Simulation summary

formula  space group  system  functional  remark  substitution energy [eV]
CaScZn4  F-43m, cubic  Hf incorporated on the Sc sublattice (HfSc), sublattice concentration 1/4  vdW-DF  doubtful: it includes the strain energy of another functional's geometry  0.91